Ca$_{2}$ScO$_{3}$ [I4/mmm] by r²SCAN => enthalpy of formation -3.13 eV atom⁻¹
Ag24TeS7Br8 [P-1], no spin by r2SCANh => enthalpy of formation -0.27 eV atom⁻¹
Ta$_{18}$N$_{17}$ [P$\bar{6}$m2] by r²SCAN => enthalpy of formation -1.23 eV atom⁻¹
Mg2Sn3Se8 [P4332] by r2SCAN+rVV10 => enthalpy of formation -0.64 eV atom⁻¹
NbGe2 [Fddd] by r²SCAN => enthalpy of formation -0.31 eV atom⁻¹; vs measured: NbGe2 (P6222): formation enthalpy = -20.8 kcal/mol (298 K)
Rb5SnO3 [C2/m] by r2SCAN+rVV10 => enthalpy of formation -1.30 eV atom⁻¹
Co$_{31}$Pt$_{9}$Cu$_{6}$Ge$_{2}$ [P3m1] by r²SCAN => enthalpy of formation -0.06 eV atom⁻¹
Ni3ZnGa2 [P-6m2] by r²SCAN => enthalpy of formation -0.31 eV atom⁻¹
Hf20TlC16Sb8 [P-3m1] by r2SCAN+rVV10 => enthalpy of formation -0.92 eV atom⁻¹
SrTh$_{4}$(AsO$_{4}$)$_{6}$ [P1] by r²SCAN => enthalpy of formation -2.49 eV atom⁻¹
Zn$_{4}$In$_{8}$Se$_{15}$S [P1] by r²SCAN => enthalpy of formation -0.76 eV atom⁻¹
MgAl2Te4 [Aem2] by r2SCAN+rVV10 => enthalpy of formation -0.68 eV atom⁻¹
Ba$_{4}$La$_{2}$Cu$_{5}$TiO$_{14}$ [P4/mmm] by r²SCAN => enthalpy of formation -2.34 eV atom⁻¹
(NS$_{2}$)(AsF$_{6}$) [C2/m] by r2SCAN+rVV10 => enthalpy of formation -1.56 eV atom⁻¹; vs measured: (NS2)(AsF6) (phase not stated): formation enthalpy = -1413.8 kJ/mol, or -1.4653 eV/atom (298 K, fluorine reaction calorimetry)
Mg$_{4}$W$_{13}$Ru$_{12}$ [I$\bar{4}$3m], without spin polarization by r²SCAN => enthalpy of formation 0.09 eV atom⁻¹
Sr5Rh6Ga6 [Im-3m] by r²SCAN => enthalpy of formation -0.51 eV atom⁻¹
In$_{2}$SnS [I$\bar{4}$2d] by HSE06+D3 => enthalpy of formation -0.22 eV atom⁻¹
K$_{3}$Pd$_{8}$Hg [R3m] by r²SCAN => enthalpy of formation -0.07 eV atom⁻¹
Bi$_{4}$MgS$_{7}$ [Cm] by r2SCAN+rVV10 => enthalpy of formation -0.64 eV atom⁻¹
MnNi3N [Pm-3m] by r²SCAN => enthalpy of formation -0.14 eV atom⁻¹
Tl$_{2}$Ho$_{5}$In(AsO$_{4}$)$_{8}$ [Pmm2] by r2SCAN+rVV10 => enthalpy of formation -2.18 eV atom⁻¹
La2AgAlB9 [I4/mmm] by r²SCAN => enthalpy of formation -0.55 eV atom⁻¹
BaBeNH$_{3}$ [Pnma] by r²SCAN => enthalpy of formation -0.67 eV atom⁻¹
Cs17LiPr18S36 [P3m1] by HSEsol => enthalpy of formation -2.02 eV atom⁻¹
HgZn3 [P63/mmc] by r2SCAN+rVV10 => enthalpy of formation 0.08 eV atom⁻¹
LiGe$_{2}$(AsO$_{4}$)$_{3}$ [R$\bar{3}$c] by r2SCAN+rVV10 => enthalpy of formation -1.58 eV atom⁻¹
Zr$_{2}$Be$_{16}$Al [R3m] by r²SCAN => enthalpy of formation -0.23 eV atom⁻¹
Fe$_{3}$Ga$_{2}$Te$_{2}$ [C2/m] by r²SCAN => enthalpy of formation 0.01 eV atom⁻¹
Na$_{2}$Pd$_{2}$Sb [Cmce] by r2SCAN+rVV10 => enthalpy of formation -0.36 eV atom⁻¹
K₈Mg₇RuF₂₄ [Pm-3m] by r2SCAN+rVV10 => enthalpy of formation -3.45 eV atom⁻¹
CuGaGe$_{2}$N$_{4}$ [I$\bar{4}$] by r²SCAN => enthalpy of formation -0.16 eV atom⁻¹
rocksaline MgMoN$_{2}$ by r²SCAN => enthalpy of formation -1.07 eV atom⁻¹